According to PBE, MgZnAl4O8 [F-43m] has a lattice constant a of 8.172 Å, a density of 3.963 g/cm³ and a mean distance to the nearest neighbour of 1.939 Å.